Q: What does r2SCAN give for W (bcc) sigma-5 (310)[001] symmetric tilt boundary containing Al (one solute per 0.79 nm² of boundary area) (remark: not checked against measurements)?
A: The surface segregation energy from a substitutional site in bulk W, solute at its most stable site on either fracture surface (negative if bound) is -2.04 eV.